Calculations on the Ni(CH2CHCH2)2/H2 thermal ALD process for Ni on Ni(111) (doses: 10 Pa for 2 s then 100 Pa for 10 s, with 5 s purges) with a mean-field microkinetic model on optB88-vdW//rev-vdW-DF2 (worse than guessing on published processes) (remark: this model missed its lab check; the model has no sink for the precursor's carbon, so any that stays limits growth; self-limited growth) yield a net Ni growth per cycle (200 °C) of 2.4 atoms/nm².
Calculations on thermal NiSi2 ALD on Si-terminated NiSi2(111) with the amidinate precursor Ni(Me-amd)2 pulsed before the co-reactant SiH3Cl (doses: 10 Pa for 2 s then 100 Pa for 10 s, with 5 s purges, Me-amd: N,N'-dimethylacetamidinate) with a mean-field microkinetic model on RPBE//rev-vdW-DF2 (worse than guessing on published processes) (remark: this model missed its lab check; growth from the precursor alone may be false; the precursor already loosens a ligand as it lands; the model has no sink for the precursor's carbon, so any that stays limits growth; saturation is unsure, as dense layers rebuild the surface; no growth of NiSi2, with solid C favoured; that may be false, as this functional puts deposition too far uphill) yield a net Ni growth per cycle (300 °C) of 0.0065 atoms/nm² and a net Si growth per cycle (300 °C) of 0.00 atoms/nm².
With a mean-field microkinetic model on optB88-vdW//rev-vdW-DF2 (worse than guessing on published processes), we obtain for thermal ALD of NiSi on Ni/Si-terminated NiSi(010) (axes b < a < c) from NiCp2, then SiHCl3, then H2 (doses: 10 Pa for 2 s then 100 Pa for 10 s then 100 Pa for 10 s, with 5 s purges) (remark: this model missed its lab check; growth from the precursor alone may be false; the model has no sink for the precursor's carbon, so any that stays limits growth; some by-products' volatility is assumed; saturation is unsure, as dense layers rebuild the surface; no growth of NiSi, with solid C favoured; that may be false, as this functional puts deposition too far uphill; not yet steady; a gap in growth may be false, as a full layer can jam in the model) a net Ni growth per cycle (300 °C) of 0.019 atoms/nm² and a net Si growth per cycle (300 °C) of 0.0082 atoms/nm².